DFT results

Task: estimate the r²SCAN result for a Zn atom (bonded to 4 O; 3.84 Å from the defect) at interstitial H (charge -1; as H on metal; nearest metals Zn at 1.7 Å, Zn at 1.7 Å, Zn at 2.6 Å, Ga at 2.7 Å and Zn at 2.7 Å) in amorphous Ga-Zn mixed oxide with a molar Ga-to-Zn ratio of 1:2 (remark: not checked against measurements; a learned potential made the glass; usually not the lowest form at this charge; without the cell's charged background, about 0.2 eV higher per unit of positive charge; with the core hole its sign may differ).
Answer: initial-state Zn 1s binding-energy shift (relative to its element's mean in the defect-free film) -0.14 eV and initial-state Zn 1s binding-energy shift (relative to the same atom without the defect) -0.01 eV

Q: What does r²SCAN give for a Zn atom (neighbours O at 1.87, 1.96, 2.04, 2.07 and 2.45 Å; nearest metal Zn at 2.74 Å; 3.59 Å from the defect) at interstitial H (charge +1; as a hydroxyl; nearest metals Zn at 2.2 Å, Zn at 2.3 Å, Zn at 2.4 Å, Zn at 2.5 Å and Zn at 2.6 Å) in amorphous In-Zn mixed oxide with a molar In-to-Zn ratio of 1:5 (remark: not checked against measurements; a learned potential made the glass; without the cell's charged background, about 0.2 eV higher per unit of positive charge; with the core hole its sign may differ)?
A: The initial-state Zn 1s binding-energy shift (relative to its element's mean in the defect-free film) is -0.02 eV and the initial-state Zn 1s binding-energy shift (relative to the same atom without the defect) is 0.35 eV.